DFT results

## MoWB₆ (space group R3m)
DFT (r2SCAN) results
mass density: 7.83 g/cc
energy above the convex hull of competing phases: -2 meV/atom
energy of cohesion: 6.67 eV atom⁻¹
electronic density of states at the Fermi level N(EF): 0.10 per eV per atom

## LiAu(IO3)4 (space group C2)
DFT (r2SCAN) results
net magnetic moment μ: 0.00 μ_B/atom

## +2% strained F–Si(CH₂)–O–Si–H surface dimer
r2SCAN ΔSCF with a full core hole results
2p core-level shift (CLS) of the right-hand silicon atom: 1.13 eV

## CdThV2O8 (space group I-4m2)
r2SCAN+rVV10 results
enthalpy of formation: -2.84 eV atom⁻¹

## rock salt lithium hydride
DFT (r2SCAN) results
shallow-donor binding energy in the hydrogenic effective-mass approximation: 41.18 meV
effective Bohr radius of a hydrogenic donor: 12.3 Å
total (electronic + ionic) dielectric constant ε0 for screening of a point charge: 13.4

## CuLiK₂F₄ (space group P4/mmm)
DD-r2SCANH with spin-orbit coupling results
energy by which the lowest direct gap exceeds the band gap with the DD-r2SCANH functional: 0.70 eV

## NaTe₂O₄Cl (space group P4/mmm), (001) surface plane
r2SCAN+rVV10 results
depth of the valence band maximum below the vacuum level in semilocal DFT: 7.38 eV
semilocal electron affinity χ = E_vac − EC: 6.87 eV

## AuNa₃Po₂ (space group R3̄c)
hybrid DFT (HSE06) results
computed direct gap Eg^dir: 2.20 eV

## Si(NH)–NH–Si dimer terminated with fluorine at both ends under +0.5% strain
DFT-PBE results
combined strain and steric hindrance energy: 0.65 eV per dimer
ionization energy: 5.15 eV

## NbBaS₃ (space group P6₃/mmc), (112̄0) surface plane
DFT (r2SCAN) results
work function: 4.18 eV

## Co₄W₂Cs₃As₆ (space group I4/mmm), (001) surface plane
DFT (r2SCAN) results
γ_surf: 0.33 J/m^2

## Si: the Si(001) surface with 1 Ge, 4 O and 1 H added, and 1 Si removed, structure 2ec01b
Our DFT code (PBEsol) results
energy difference ΔE with respect to the starting configuration: -0.95 eV

## MoSe2 with 40% WSe2, doped with 10^20.6 cm⁻³ Nb, grown at 1100 °C with anion share 0.65
VASP (PBEsol with hybrid band edges) results
log10 of the p-type carrier density in 1/cm³: 20.60
acceptor depth: 0.144 eV
supersaturation Δμ: -0.133 eV

## NC–Si–CH₂–Si(O)(O)–F surface dimer under −0.2% strain
Quantum ESPRESSO (PBE, equivalent core) results
O 1s chemical shift: -0.27 eV
2p core-level shift (CLS) of the right-hand silicon atom: 3.57 eV

## Ti2CH2 (space group P-3m1)
DFT (r2SCAN) results
net magnetic moment μ: 0.00 μ_B/atom

## zinc-doped AlSb with a dopant concentration of 10^18.6 cm⁻³, grown at 600 °C and anion share 0.55
HSE (33% exact exchange) with Kumagai-Oba correction results
acceptor depth: 0.0337 eV

## calcium nickel nitride (space group P4₂/mmc), (101) surface plane, nonmagnetic calculation
r2SCAN+rVV10 results
γ_surf: 1.66 J/m^2

## Re (101̄2) twin boundary doped with two Si atoms
Our DFT code (PBE) results
boundary energy σGB: -0.344 J/m^2
W_sep: 5.45 J/m^2
Rice–Wang embrittling potency: 0.757 eV per solute

## VAg₃S₄ (space group Pmn2₁)
DD-r2SCANH with spin-orbit coupling results
computed E_gap: 1.32 eV

## α-pentatantalum trisilicide (space group I4/mcm), (001) surface plane
DFT (r2SCAN) results
γ_surf: 2.36 J/m^2

## Mo3O2S7 (space group Amm2)
DD-r2SCANH with spin-orbit coupling results
computed E_gap: 2.23 eV

## Hf₅Ge₃Si (space group Pnma)
DFT (r2SCAN) results
mass density: 11.42 g/cc
energy above the convex hull of competing phases: -4 meV/atom
energy of cohesion: 6.13 eV atom⁻¹
electronic density of states at the Fermi level N(EF): 0.33 per eV per atom

## WBaS₄ (space group I4̄)
r2SCAN+rVV10 results
mass density: 4.83 g/cc
energy above the convex hull of competing phases: 60 meV/atom
energy of cohesion: 5.07 eV atom⁻¹

## double perovskite InNaCs₂F₆
DFT (r2SCAN) results
net magnetic moment μ: 0.00 μ_B/atom